Crystal	Space group	Case	Method	Remark	Result	experiment
CaO6PbTi2	Pmm2	-	GGA-PBEsol	doubtful	mean electron mass 0.85 electron masses	-
Nb5WSn2	P-4m2	-	r²SCAN	-	density 10.08 g/cm³; mean distance to the nearest neighbour 2.691 Å; lattice constant a 5.247 Å; lattice constant c 5.303 Å; mean distance from the W site to its 14 nearest neighbours 3.050 Å	-
AuCu4Pd	F-43m	-	PET-OMat-S (machine-learned potential)	-	energy of formation -0.04 eV per atom	-
CaLiSr	P4/nmm	-	GGA-PBEsol	-	volume 39.3 Å³ per atom	-
C4MoW3	P-6m2	-	HSE	-	density of states within about 0.2 eV of the Fermi level 0.114 states/eV per atom	-
HfPtNiSi2	I-4m2	-	r²SCAN	-	volume 14.6 Å³ per atom	-
Mn3Ru	Pm-3m	-	GAM	doubtful	lowest optical phonon at the zone centre (negative if imaginary) 161.1 cm⁻¹	-
Br3KTl2	Immm	-	GGA-PBEsol	-	static permittivity 13.3	-
AgIrS2	R-3m	-	optB88-vdW	without LO-TO splitting	top optical phonon 410 cm⁻¹	-
Y3In3Bi2O14	C2	-	GGA-PBEsol	-	mean electron mass 0.27 electron masses	-
CeHg	Pm-3m	-	HISS	-	density of states within about 0.4 eV of the Fermi level 0.745 states/eV per atom; spin polarisation near the Fermi level 25.61 %; largest spin moment on one atom 1.165 μB	-
C2Si3	Cm	+1.6% (001) biaxial strain	PET-OMAD-S (machine-learned potential)	-	lowest optical phonon at the zone centre (negative if imaginary) 155.0 cm⁻¹	-
AgAuC2Ir2Lu4	I4/mmm	-	GGA-PBEsol	-	energy of formation -0.60 eV per atom	-
rhombohedral perovskite lanthanum cobaltite	-	-	HSE	-	calculated band gap 2.64 eV	band gap = 0.5 eV (perovskite, low-spin state, t2g to eg gap)
Bi2CuO6Ru	R3	-	SevenNet-l3i5 (machine-learned potential)	not the ground state	volume 13.6 Å³ per atom	-
AsBeLi	P63/mmc	-	r²SCAN	-	energy of formation -0.04 eV per atom	-
WMo3Te8	Imm2	+3% biaxial strain in the (010) plane, other dimensions held	r²SCAN+rVV10	-	calculated smallest direct gap 0.823 eV	-
MgPb2SSe2	P-3m1	-	MS2	doubtful: it includes the strain energy of another functional's geometry	energy of formation -0.77 eV per atom	-
AgCl6Ta	R-3	-	HSE	-	volume 26.8 Å³ per atom	-
Cd5HgS3Se3	P3m1	-	PET-OMat-S+D3(BJ) (machine-learned potential)	-	volume 27.0 Å³ per atom	-
AsCa2PZn	Cmc21	-	LDA+U	-	hole mass (harmonic mean over directions) 0.352 m_e	-
Y3BiO4Se2	Amm2	-	GGA-PBEsol	-	hole mass (harmonic mean over directions) 0.617 m_e; shear modulus (Hill average) 34.50 GPa; Young's modulus (Hill average) 91.51 GPa; highest zone-centre vibration of the computed cell 592.5 cm⁻¹; energy of mixing from Bi2O2Se and Y2O2Se in the I4/mmm structure 9.219 meV/atom; Poisson's ratio (Hill average) 0.326	-
CoFeLa2O6	R-3	-	optB88-vdW+SOC	-	largest spin moment on one atom 3.572 μB; largest orbital moment on one atom, in size 0.041 μB	-
RbMgSbBr6	P312	-	HSE	-	energy of formation -1.33 eV per atom	-
Cd5MgSe4Te2	P3m1	-	GGA-PBEsol	-	energy of formation -0.60 eV per atom	-
MgSnZnZr	Pmmm	-	DFT-LDA	-	density of states within about 0.2 eV of the Fermi level 0.379 states/eV per atom; mean Fermi velocity 6.168 10⁵ m/s	-
Ac2O4Zn	I4/mmm	-	MACE-MPA-0 (machine-learned potential)	without LO-TO splitting	top optical phonon 571 cm⁻¹	-
BaSrCa2Ge2	Pmn21	on the lattice of BaSrCa2Sn2	HSE	without LO-TO splitting	top optical phonon 164 cm⁻¹	-
Al5Sb3Te3	Pmm2	-	GGA-PBEsol	without LO-TO splitting	top optical phonon 353 cm⁻¹	-
PdPtRh2	I-4m2	-	DFT-LDA	-	calculated band gap 0.00 eV	-
AgInMg2O4	I-42m	-	r²SCAN	-	volume 13.8 Å³ per atom	-
CdMgPtSb	F-43m	-	N12	without LO-TO splitting	top optical phonon 209 cm⁻¹	-